Computed values

According to r2SCAN + T-matrix, Fe at the C position in 4H-SiC (4H structure, Fe displaced from the quasi-cubic C site on relaxation, defect charge +2, 2 unpaired spins) (remark: not checked against measurements; the defect's scattering is probably a little low; a weak resonance can come from the cell's size; leaves out scattering by the defect's spin or reorientation) has a resonant frequency of phonon–defect scattering of 3.9 THz.